RhZn2Ga [P21/m] by PBEsol → E_form -0.4 eV/atom